First-principles data

monoclinic Ag3Au4Mg2 (C2/m) by r2SCAN meta-GGA => electric field gradient (EFG) V_zz at magnesium nuclei 0.47 ×10²¹ V/m², Mg-site field-gradient asymmetry parameter 0.34, Mg quadrupolar coupling constant C_Q (absolute value) 2.26 MHz, highest pure quadrupole resonance frequency of magnesium 0.663 MHz
perovskite copper(II) selenite (Pnma) by r2SCAN meta-GGA => electric field gradient (EFG) V_zz at copper nuclei -11.8 ×10²¹ V/m², Cu-site field-gradient asymmetry parameter 0.05, Cu quadrupolar coupling constant C_Q (absolute value) 62.9 MHz, highest pure quadrupole resonance frequency of copper 31.5 MHz, electric field gradient (EFG) V_zz at selenium nuclei -36.5 ×10²¹ V/m², Se-site field-gradient asymmetry parameter 0.02
cubic NiRhSr2Zn6 (Fm-3m) by r2SCAN meta-GGA => electric field gradient (EFG) V_zz at strontium nuclei 0.00 ×10²¹ V/m², electric field gradient (EFG) V_zz at nickel nuclei 0.00 ×10²¹ V/m², electric field gradient (EFG) V_zz at rhodium nuclei 0.00 ×10²¹ V/m², electric field gradient (EFG) V_zz at zinc nuclei -12.1 ×10²¹ V/m², Zn-site field-gradient asymmetry parameter 0.00, Zn quadrupolar coupling constant C_Q (absolute value) 35.7 MHz
hexagonal AgLaSn (P63mc) by r2SCAN meta-GGA => electric field gradient (EFG) V_zz at tin nuclei 3.09 ×10²¹ V/m², Sn-site field-gradient asymmetry parameter 0.00
hexagonal AlSc6Sn2 (P-62m) by r2SCAN meta-GGA => electric field gradient (EFG) V_zz at aluminum nuclei -1.79 ×10²¹ V/m², Al-site field-gradient asymmetry parameter 0.00, Al quadrupolar coupling constant C_Q (absolute value) 6.35 MHz, highest pure quadrupole resonance frequency of aluminum 1.90 MHz, electric field gradient (EFG) V_zz at tin nuclei 7.23 ×10²¹ V/m², Sn-site field-gradient asymmetry parameter 0.00
(C6H6O2)(C10H2N4) (P-1) by r2SCAN+rVV10 => electric field gradient (EFG) V_zz at oxygen nuclei 14.9 ×10²¹ V/m², O-site field-gradient asymmetry parameter 0.75, O quadrupolar coupling constant C_Q (absolute value) 9.21 MHz, highest pure quadrupole resonance frequency of oxygen 2.54 MHz
orthorhombic mercury(I) monofluorophosphate (Ibam) by r2SCAN meta-GGA => electric field gradient (EFG) V_zz at phosphorus nuclei 7.12 ×10²¹ V/m², P-site field-gradient asymmetry parameter 0.23, electric field gradient (EFG) V_zz at fluorine nuclei 16.6 ×10²¹ V/m², F-site field-gradient asymmetry parameter 0.03
orthorhombic Cu2Ga9In3 (Immm) by r2SCAN meta-GGA => electric field gradient (EFG) V_zz at copper nuclei 1.53 ×10²¹ V/m², Cu-site field-gradient asymmetry parameter 0.59, Cu quadrupolar coupling constant C_Q (absolute value) 8.14 MHz, highest pure quadrupole resonance frequency of copper 4.30 MHz